DFT results

Task: estimate the DFT-r2SCAN result for monoclinic Na$_3$WN$_3$ in Cc.
Answer: ε$_{elec}$ from r2SCAN 4.21

Task: estimate the DFT-r2SCAN result for the orthorhombic TaWB (170) surface in Cmcm.
Answer: surface energy per unit area 3.69 J/m²

Q: What does DFT-HSE06 give for monoclinic Sc$_2$GeTe$_4$ in C2/m (temperature: 300)?
A: The κ$_L$ along the highest-κ$_L$ direction (BTE, HSE06, 300 K) is 1.51 W/m·K, the average lattice thermal conductivity without isotope scattering at 300 K from the Boltzmann transport equation using HSE06 is 1.14 W/m·K, the Γ$_{4ph}$/Γ$_{total}$ of heat-carrying modes (300 K, BTE, HSE06) is 17.0 %, the cutoff MFP giving half of the total lattice thermal conductivity at 300 K by the BTE with the HSE06 hybrid functional is 12.4 nm, the κ$_L$ along a at 300 K (HSE06, BTE) is 0.82 W/m·K and the bb component of the lattice thermal conductivity tensor at 300 K (BTE with HSE06 force constants) is 1.51 W/m·K.

Task: estimate the DFT-r2SCAN result for the (123) surface of Co5Ga6 in Immm.
Answer: work function Φ 4.72 eV